DFT results

Task: estimate the r2SCAN+rVV10 result for orthorhombic AuK2P in No. 63.
Answer: bulk modulus 28 GPa

Task: estimate the DFT-r2SCAN result for triclinic BaCu2P2O8 in No. 2.
Answer: bulk modulus 66 GPa

Q: What does r2SCAN+rVV10 give for monoclinic La4SbAsSe2 in No. 10?
A: The bulk modulus is 69 GPa.

Q: What does DFT-r2SCAN give for monoclinic Cr2Ag2SiS6 in No. 12?
A: The bulk modulus is 46 GPa.

Q: What does DFT-r2SCAN give for monoclinic CuCaBaF7 in No. 14?
A: The bulk modulus is 60 GPa.

Q: What does r2SCAN+U give for La2FeGeO6 in P-1?
A: The bulk modulus is 165 GPa.

Q: What does DFT-r2SCAN give for hexagonal GaIrZr in No. 189?
A: The bulk modulus is 178 GPa.

Task: estimate the r2SCAN+U result for Mg14ZnFeO16 in Pmmm.
Answer: bulk modulus 169 GPa

Q: What does DFT-r2SCAN give for Ba4LaO5 in I4?
A: The bulk modulus is 75 GPa.

Q: What does r2SCAN+U give for triclinic V3BaO8 in No. 2?
A: The bulk modulus is 52 GPa.

Q: What does DFT-r2SCAN give for BiCo2GaS6 in P21/m?
A: The bulk modulus is 62 GPa.

Task: estimate the r2SCAN+rVV10 result for monoclinic Sn6Te3SeS2 in No. 12.
Answer: bulk modulus 51 GPa

Task: estimate the DFT-r2SCAN result for Li4Ca(BO3)2 in Pnnm.
Answer: bulk modulus 86 GPa

Q: What does DFT-r2SCAN give for cubic ordered Mo3Ge0.5Si0.5 in No. 200?
A: The bulk modulus is 259 GPa.

Q: What does DFT-r2SCAN give for tetragonal SnCu5As in No. 123?
A: The bulk modulus is 118 GPa.

Task: estimate the DFT-r2SCAN result for tetragonal PdFe2Zr5 in No. 140.
Answer: bulk modulus 110 GPa

Experiment gives RuCu2GdSr2O8 (P4/mmm) a bulk modulus of 147 GPa (tetragonal, powder, Birch-Murnaghan fit to 32 GPa, with pressure derivative 8.5, synchrotron XRD).
Q: What does DFT-r2SCAN give for Ru-1212 (RuCu2GdSr2O8) in No. 123?
A: The bulk modulus is 150 GPa.

Task: estimate the DFT-r2SCAN result for rhombohedral ZnAu2AgSc4 in No. 166.
Answer: bulk modulus 102 GPa

Task: estimate the DFT-r2SCAN result for Heusler Ni2LiGe in No. 225.
Answer: bulk modulus 148 GPa

Task: estimate the DFT-r2SCAN result for orthorhombic IrNbTa6 in No. 65.
Answer: bulk modulus 219 GPa

Q: What does r2SCAN+rVV10 give for orthorhombic CdDyCsTe3 in No. 63?
A: The bulk modulus is 22 GPa.

Q: What does DFT-r2SCAN give for monoclinic Ni4Ti3As4 in No. 6?
A: The bulk modulus is 152 GPa.

Task: estimate the r2SCAN+rVV10 result for monoclinic C3H5CuN4S in No. 14.
Answer: bulk modulus 21 GPa

Q: What does DFT-r2SCAN give for tetragonal Zn3Rh4Si in No. 139?
A: The bulk modulus is 213 GPa.

Q: What does r2SCAN+rVV10 give for rhombohedral YLa3Ca3S8 in No. 166?
A: The bulk modulus is 63 GPa.

Q: What does r2SCAN+rVV10 give for BaIrGa in P4/nmm?
A: The bulk modulus is 34 GPa.

Task: estimate the DFT-r2SCAN result for Cu2MgGeSe4 in I-42m.
Answer: bulk modulus 63 GPa

Task: estimate the DFT-r2SCAN result for rhombohedral Cr6LaS8 in No. 148.
Answer: bulk modulus 67 GPa

Task: estimate the DFT-r2SCAN result for orthorhombic CuRhNiTi in No. 47.
Answer: bulk modulus 208 GPa

Q: What does DFT-r2SCAN give for tetragonal Pd4NiV5 in No. 123?
A: The bulk modulus is 167 GPa.

Q: What does DFT-r2SCAN give for tetragonal Rh4MgGe6 in No. 121?
A: The bulk modulus is 144 GPa.

Q: What does DFT-r2SCAN give for hexagonal AlPd6Sb2 in No. 189?
A: The bulk modulus is 144 GPa.